compound	symmetry	system	theory	remark	substitutional energy [eV]
cubic Ni16V6Si7	Fm-3m, no. 225	substitutional Sb impurity at the Si site (Sb_Si) (site 2 of 2), 1 out of 7	PBE	-	2.76
cinnabar CdTe	P3121, no. 152	substitutional Sb impurity at the Te site (SbTe), 1 out of 12	r2SCAN+rVV10	doubtful: it includes the strain energy of another functional's geometry	1.51
trigonal Si3CSn2	P3m1, no. 156	substitutional In impurity at the Si site (InSi) (next to 1 Si and 3 Sn), 1 out of 12	LAK	doubtful: it includes the strain energy of another functional's geometry	0.85
B2 IrAl	Pm-3m	Zn substituting for Al, 1 in 16	MACE-MPA-0 (machine-learned potential)	-	1.18